Calculated properties

r2SCAN, from the Fermi surface predicts that SrZn4Ge (#187) has a ⟨ωp⟩ of 5.40 eV. r2SCAN, from the Fermi surface gives In3S4 (#12) a ⟨ωp⟩ of 3.37 eV.